DFT (r2SCAN) predicts that BaPtAlSi$_{2}$ (space group I4mm, No. 107) has a calculated band-gap energy of 0.00 eV.
r2SCAN+D4 predicts that Ge$_{2}$Te$_{3}$I$_{4}$ (space group C2/m, No. 12) has a magnetization M of 0.00 μB per atom.